First-principles data

Within DFT (r2SCAN), trigonal Ta₁₀Pt₁₈B₉ in P-3m1 (no spin) is found to have a formation energy from the elements of -0.60 eV per atom.
orthorhombic Sr₂In₃N₂ in Pmmn was studied in DFT (r2SCAN), where its formation energy from the elements equals -0.49 eV per atom.
hexagonal LuVSi in P-62m was studied in DFT (r2SCAN), where its formation energy from the elements equals -0.61 eV per atom.
Within DFT (r2SCAN), tetragonal TaCrC in P4/mmm is found to have a formation energy from the elements of -0.41 eV per atom.
rhombohedral AlV₁₄N₁₅ in R3m was studied in DFT (r2SCAN), where its formation energy from the elements equals -1.35 eV per atom.
ZnMnO2 in I-42m was studied in r²SCAN+U, where its formation energy from the elements equals -1.82 eV per atom.
Within DFT (r2SCAN), monoclinic NiTi₂V₂N₃ in P2₁/m is found to have a formation energy from the elements of -1.35 eV per atom.
TiNi in R3m was studied in DFT (r2SCAN), where its formation energy from the elements equals -0.35 eV per atom. Measurements on TiNi (phase not stated) find a formation enthalpy of -67 kJ/mol (298 K).
rhombohedral Mg₃N₂ in R-3c (no spin) was studied in DFT (r2SCAN), where its formation energy from the elements equals -0.87 eV per atom. Experiment gives Mg3N2 (Ia-3) a formation enthalpy of -460.66 kJ/mol, or -0.95488 eV/atom (298 K).
monoclinic MnGeSi₂N₅ in C2/m was studied in DFT (r2SCAN), where its formation energy from the elements equals -0.70 eV per atom.
chalcopyrite MgSiAs₂ in I-42d was studied in r²SCAN+rVV10, where its formation energy from the elements equals -0.41 eV per atom.
Within r²SCAN+rVV10, monoclinic SbAsSe₄ in C2 is found to have a formation energy from the elements of -0.17 eV per atom.